Simulation summary

HSE06 hybrid DFT gives MgSnS<sub>2</sub> in P4/nmm, tetragonal (remark: doubtful) an onset of strong absorption (10 per μm) of 2.151 eV and an extinction coefficient at 589 nm of 0.336.
DFT (PBEsol) gives Na<sub>2</sub>LiAu<sub>3</sub>C<sub>6</sub> in R32, rhombohedral an onset of strong absorption (10 per μm) of 2.416 eV, a refractive index at 589 nm of 2.722, a refractive index at 193 nm of 1.347 and an extinction coefficient at 193 nm of 0.617.
LAK predicts that SrMgSn<sub>2</sub>Se<sub>4</sub> in Cmmm, orthorhombic has an onset of strong absorption (10 per μm) of 1.187 eV, a reflectance at 589 nm of 44.02 %, a refractive index at 589 nm of 3.968, an extinction coefficient at 589 nm of 1.916, a refractive index at 193 nm of 1.469 and an extinction coefficient at 193 nm of 1.714.
DFT (PBEsol) gives SnSeO<sub>5</sub> in C2/c, monoclinic an onset of strong absorption (10 per μm) of 3.323 eV, a reflectance at 589 nm of 13.62 %, a refractive index at 589 nm of 2.170, an extinction coefficient at 589 nm of 0.009, a refractive index at 193 nm of 1.911 and an extinction coefficient at 193 nm of 0.603.
PBE0 gives As<sub>4</sub>GeS<sub>8</sub> in F-43m, cubic (pressurized to 1.5 GPa) an onset of strong absorption (10 per μm) of 2.962 eV, a reflectance at 589 nm of 30.10 %, a refractive index at 589 nm of 3.431, an extinction coefficient at 589 nm of 0.000, a refractive index at 193 nm of 1.870 and an extinction coefficient at 193 nm of 2.230.
LAK predicts that Mg<sub>2</sub>AsN<sub>3</sub> in Cmc2<sub>1</sub>, orthorhombic (+2.25% shear deformation between [100] and [001]) has an onset of strong absorption (10 per μm) of 5.006 eV, a reflectance at 589 nm of 12.55 %, a refractive index at 589 nm of 2.097, an extinction coefficient at 589 nm of 0.000, a refractive index at 193 nm of 2.522 and an extinction coefficient at 193 nm of 0.783.
r²SCAN+D3(BJ) predicts that LiCuBi<sub>2</sub>O<sub>2</sub>S<sub>2</sub> in P-4m2, tetragonal has an onset of strong absorption (10 per μm) of 2.411 eV, a reflectance at 589 nm of 30.09 %, a refractive index at 589 nm of 3.418, an extinction coefficient at 589 nm of 0.196, a refractive index at 193 nm of 2.296 and an extinction coefficient at 193 nm of 2.286.
B1WC gives CaReF<sub>6</sub> in R-3, rhombohedral (-1.6% [0001] uniaxial strain) (remark: doubtful: the cell may not be fully relaxed) an onset of strong absorption (10 per μm) of 7.612 eV, a reflectance at 589 nm of 3.217 %, a refractive index at 589 nm of 1.437, a refractive index at 193 nm of 1.582 and an extinction coefficient at 193 nm of 0.002.
SOGGA11 predicts that Sc<sub>2</sub>InGa<sub>2</sub>N<sub>5</sub> in I4mm, tetragonal has an onset of strong absorption (10 per μm) of 3.091 eV, a reflectance at 589 nm of 26.95 %, a refractive index at 589 nm of 3.138, an extinction coefficient at 589 nm of 0.241, a refractive index at 193 nm of 2.266 and an extinction coefficient at 193 nm of 2.043.
r2SCAN meta-GGA predicts that Ag<sub>2</sub>InGaO<sub>4</sub> in P-3m1, trigonal has an onset of strong absorption (10 per μm) of 3.424 eV, a reflectance at 589 nm of 17.67 %, a refractive index at 589 nm of 2.450, an extinction coefficient at 589 nm of 0.006, a refractive index at 193 nm of 1.303 and an extinction coefficient at 193 nm of 0.823.
DFT (PBEsol) predicts that Ba<sub>2</sub>MgSeO<sub>6</sub> in Fm-3m, cubic (+2.4% (001) biaxial strain, out-of-plane dimension fixed) has an onset of strong absorption (10 per μm) of 5.211 eV, a reflectance at 589 nm of 14.60 %, a refractive index at 589 nm of 2.206, an extinction coefficient at 589 nm of 0.232, a refractive index at 193 nm of 2.501 and an extinction coefficient at 193 nm of 0.405.
LC-ωPBE predicts that CdBe<sub>2</sub>S<sub>3</sub> in Cc, monoclinic has an onset of strong absorption (10 per μm) of 9.479 eV, a reflectance at 589 nm of 9.634 %, a refractive index at 589 nm of 1.900, an extinction coefficient at 589 nm of 0.000, a refractive index at 193 nm of 2.091 and an extinction coefficient at 193 nm of 0.000.
HSE06 hybrid DFT gives MgCd<sub>3</sub>SeTe<sub>3</sub> in P3m1, trigonal (biaxial ε<sub>∥</sub> = -3.6%, (0001) plane) an onset of strong absorption (10 per μm) of 3.302 eV, a reflectance at 589 nm of 20.02 %, a refractive index at 589 nm of 2.616, an extinction coefficient at 589 nm of 0.084, a refractive index at 193 nm of 2.077 and an extinction coefficient at 193 nm of 2.194.
DFT (PBEsol) predicts that chalcopyrite CuBSe2 in I-42d (+1% biaxial strain in the (100) plane, other dimensions held) has an onset of strong absorption (10 per μm) of 2.362 eV, a reflectance at 589 nm of 35.87 %, a refractive index at 589 nm of 3.983, an extinction coefficient at 589 nm of 0.110, a refractive index at 193 nm of 2.501 and an extinction coefficient at 193 nm of 2.153.
r2SCAN meta-GGA predicts that In<sub>4</sub>AlP<sub>4</sub>Sb in Imm2, orthorhombic (pressurized to 2 GPa) has an onset of strong absorption (10 per μm) of 2.397 eV, a reflectance at 589 nm of 32.00 %, a refractive index at 589 nm of 3.580, a refractive index at 193 nm of 1.279 and an extinction coefficient at 193 nm of 2.522.
r2SCAN meta-GGA predicts that Ti<sub>2</sub>SiGeO<sub>8</sub> in I-4m2, tetragonal (lattice fixed to that of Zr<sub>2</sub>SiGeO<sub>8</sub>) has an onset of strong absorption (10 per μm) of 2.817 eV, a reflectance at 589 nm of 20.81 %, a refractive index at 589 nm of 2.678, an extinction coefficient at 589 nm of 0.000, a refractive index at 193 nm of 1.434 and an extinction coefficient at 193 nm of 1.540.
DFT (PBEsol) gives SrBi<sub>2</sub>HfO<sub>6</sub> in R3, rhombohedral an onset of strong absorption (10 per μm) of 3.178 eV, a reflectance at 589 nm of 20.30 %, a refractive index at 589 nm of 2.640, an extinction coefficient at 589 nm of 0.000, a refractive index at 193 nm of 1.861 and an extinction coefficient at 193 nm of 1.703.
rev-vdW-DF2 predicts that BF<sub>2</sub> in P2<sub>1</sub>/c, monoclinic has an onset of strong absorption (10 per μm) of 5.133 eV, a reflectance at 589 nm of 3.236 %, a refractive index at 589 nm of 1.439, an extinction coefficient at 589 nm of 0.000, a refractive index at 193 nm of 1.464 and an extinction coefficient at 193 nm of 0.000.
r2SCAN meta-GGA gives SrZnF<sub>4</sub> in I4<sub>1</sub>/a, tetragonal (biaxial ε<sub>∥</sub> = +1%, (100) plane) an onset of strong absorption (10 per μm) of 7.079 eV, a reflectance at 589 nm of 3.730 %, a refractive index at 589 nm of 1.479, an extinction coefficient at 589 nm of 0.000, a refractive index at 193 nm of 1.657 and an extinction coefficient at 193 nm of 0.088. In experiments on unstrained SrZnF4 (I41/a), the refractive index is 1.455 (at 589 nm).
HSE06 hybrid DFT gives PbZrSe3 in Pm-3m an onset of strong absorption (10 per μm) of 1.615 eV, a reflectance at 589 nm of 51.79 %, a refractive index at 589 nm of 4.617, an extinction coefficient at 589 nm of 2.600, a refractive index at 193 nm of 1.479 and an extinction coefficient at 193 nm of 1.388.
GW (G0W0 from HSE06) predicts that ZrSeTe in I212121 (+0.5% uniaxial strain along [010]) has an onset of strong absorption (10 per μm) of 2.781 eV, a reflectance at 589 nm of 22.02 %, a refractive index at 589 nm of 2.768, an extinction coefficient at 589 nm of 0.000, a refractive index at 193 nm of 1.464 and an extinction coefficient at 193 nm of 1.506.
rev-vdW-DF2 gives Ga<sub>3</sub>SbSe<sub>2</sub>Te<sub>4</sub> in Pm, monoclinic an onset of strong absorption (10 per μm) of 0.895 eV, a reflectance at 589 nm of 49.74 %, a refractive index at 589 nm of 4.617, a refractive index at 193 nm of 1.288 and an extinction coefficient at 193 nm of 2.055.
r2SCAN meta-GGA predicts that HfZrMo<sub>4</sub>O<sub>16</sub> in C2, monoclinic (biaxial ε<sub>∥</sub> = +0.5%, (001) plane) has an onset of strong absorption (10 per μm) of 3.695 eV, a reflectance at 589 nm of 17.16 %, a refractive index at 589 nm of 2.415, an extinction coefficient at 589 nm of 0.000, a refractive index at 193 nm of 2.070 and an extinction coefficient at 193 nm of 1.176.
r²SCAN+D3(BJ) gives CuCN in P6mm, hexagonal (lattice fixed to that of AuCN) an onset of strong absorption (10 per μm) of 2.322 eV, a reflectance at 589 nm of 20.63 %, a refractive index at 589 nm of 2.612, an extinction coefficient at 589 nm of 0.342, a refractive index at 193 nm of 2.151 and an extinction coefficient at 193 nm of 0.772. Experiment gives unstrained CuCN (phase not stated) a refractive index of 1.73 (at 589 nm, least principal value).
DFT (PBEsol) gives CuHg<sub>2</sub>AlTe<sub>4</sub> in Pmn2<sub>1</sub>, orthorhombic (-2% [100] uniaxial strain) an onset of strong absorption (10 per μm) of 1.686 eV, a reflectance at 589 nm of 40.82 %, a refractive index at 589 nm of 4.012, an extinction coefficient at 589 nm of 1.414, a refractive index at 193 nm of 1.330 and an extinction coefficient at 193 nm of 2.112.
r2SCAN meta-GGA gives Cd3HgS4 in Amm2 (-0.75% biaxial strain in the (010) plane) an onset of strong absorption (10 per μm) of 2.619 eV, a reflectance at 589 nm of 19.57 %, a refractive index at 589 nm of 2.558, an extinction coefficient at 589 nm of 0.250, a refractive index at 193 nm of 2.167 and an extinction coefficient at 193 nm of 1.174.
DFT (PBEsol) predicts that PbLaAgSe3 in No. 11 has an onset of strong absorption (10 per μm) of 2.035 eV, a reflectance at 589 nm of 40.86 %, a refractive index at 589 nm of 4.462, an extinction coefficient at 589 nm of 0.587, a refractive index at 193 nm of 1.424 and an extinction coefficient at 193 nm of 1.864.
HSE03 gives BiF3 in P63/mmc an onset of strong absorption (10 per μm) of 6.527 eV, a reflectance at 589 nm of 9.376 %, a refractive index at 589 nm of 1.883, an extinction coefficient at 589 nm of 0.000, a refractive index at 193 nm of 2.809 and an extinction coefficient at 193 nm of 0.026. Experimentally, BiF3 (phase not stated) has a refractive index of 1.74 (at 589 nm).
rev-vdW-DF2 gives Pb<sub>2</sub>HgO<sub>2</sub>Cl<sub>2</sub> in C2/m, monoclinic an onset of strong absorption (10 per μm) of 3.095 eV, a reflectance at 589 nm of 20.00 %, a refractive index at 589 nm of 2.618, an extinction coefficient at 589 nm of 0.000, a refractive index at 193 nm of 2.224 and an extinction coefficient at 193 nm of 1.649.
HSE06+D3 predicts that SiCl<sub>4</sub> in I-43m, cubic (pressurized to 1 GPa) has an onset of strong absorption (10 per μm) of 7.882 eV, a reflectance at 589 nm of 5.483 %, a refractive index at 589 nm of 1.611, an extinction coefficient at 589 nm of 0.000, a refractive index at 193 nm of 1.827 and an extinction coefficient at 193 nm of 0.000.
r2SCAN meta-GGA predicts that ZnHfN2 in I41/amd has an onset of strong absorption (10 per μm) of 3.333 eV, a reflectance at 589 nm of 26.47 %, a refractive index at 589 nm of 3.119, an extinction coefficient at 589 nm of 0.001, a refractive index at 193 nm of 1.871 and an extinction coefficient at 193 nm of 1.572.
HSE06 hybrid DFT predicts that PbSnO<sub>3</sub> in R-3, rhombohedral has an onset of strong absorption (10 per μm) of 4.225 eV, a reflectance at 589 nm of 13.19 %, a refractive index at 589 nm of 2.141, an extinction coefficient at 589 nm of 0.000, a refractive index at 193 nm of 2.002 and an extinction coefficient at 193 nm of 1.232.